Simulation summary

Q: What does DD-PBE0 on HSE06 geometries give for the F-Si pair (F_i–Si_Ga) in InGaZnO4 (IGZO) (space group P2/m) (Ga and Zn ordered in rows, charge +1, spin 1/2, about C1 symmetry, nucleus: In with 6 O at 2.15 to 2.25 Å, 4.93 Å from the atom with the most spin) (remark: a lower, rearranged state exists)?
A: The NQCC of ¹¹⁵In is 194 MHz and the atomic spin population (Voronoi partitioning) is -0.001 electrons.